PBE+D3(BJ) run on ordered InSbSe1.5Te1.5 [Cm], sheet, 2-layer (remark: doubtful) finished: electron affinity = 5.0 eV
DFT-PBEsol run on (11-20) CaCuP surface [P6_3/mmc], 8.0 Å slab finished: electron affinity = 2.9 eV
DFT (LDA) run on tungsten (W), (110) film, approximately 11 Å thick, with Ta on the outermost W sites finished: density of states within about 0.2 eV of the Fermi level = 0.597 states/eV per atom
DFT-PBE run on Cs4BiNbBr9Cl3 [Cm] finished: density = 3.761 g/cm³, mean distance to the nearest neighbour = 2.856 Å, lattice constant a = 13.80 Å, lattice constant b = 8.059 Å, lattice constant c = 14.03 Å, β of the conventional cell = 110.1 °
DFT-PBEsol run on (001) rock-salt yttrium mononitride surface [Fm-3m], 14.7 Å slab finished: electron affinity = 3.2 eV
DFT-PBE run on magnesium germanium nitride (MgGeN2) [P3m1], (11-20) surface, 8.1 Å slab finished: ionization potential = 4.9 eV
DFT-r2SCAN run on (110) xenotime yttrium orthophosphate surface [I4_1/amd], 4.9 Å slab finished: surface energy = 1.0 J/m2
DFT-PBE run on IrO2 [P42/mnm] (remark: doubtful: it includes the strain energy of another functional's geometry) finished: formation energy = -0.8 eV/atom [measured: formation enthalpy = -250 kJ/mol, or -0.86 eV/atom]
SevenNet-0 (machine-learned potential) run on (110) TiZrCN surface [P4/mmm], 4.5 Å slab finished: surface energy = 1.3 J/m2
DFT-PBEsol run on ThGaSi [I-4m2] finished: formation energy = -0.6 eV/atom
DFT-HSE06 run on GeS, As substituting for S in a sheet, 1 in 16 finished: ionization potential = 5.0 eV
DFT-PBEsol run on (110) chalcopyrite copper indium telluride surface, 4.4 Å slab finished: mean distance to the nearest neighbour = 2.568 Å, distance between the film's outermost nuclei = 2.795 Å, shortest distance between two atoms = 2.493 Å
WC run on ordered In0.5Al0.5P [Pmn2_1] finished: volume = 23 Å³/atom
DFT-PBEsol run on ordered CdSe0.375S0.125Te0.5 [P3m1] finished: elastic Debye temperature = 160.9 K
DFT-PBE run on ordered PbSnSe2.5S0.5, sheet (remark: doubtful: it includes the strain energy of another functional's geometry) finished: energy of mixing from PbSnSe3 and PbSnS3 as such sheets = 2.167 meV/atom
DFT-r2SCAN run on (0001) beta-germanium(IV) nitride surface [P6_3/m], 4.7 Å slab finished: surface energy = 2.4 J/m2